Simulation summary

r2SCAN+rVV10 run on C14H10FNO2 (space group P-1) finished: electrons per atom (filled shells, C 2p) = 2.7, band centre from the valence band top (filled shells, C 2p) = -5.38 eV, electrons per atom (filled shells, H 1s) = 0.7, band centre from the valence band top (filled shells, H 1s) = -6.26 eV, electrons per atom (filled shells, O 2p) = 4.5, band centre from the valence band top (filled shells, O 2p) = -4.49 eV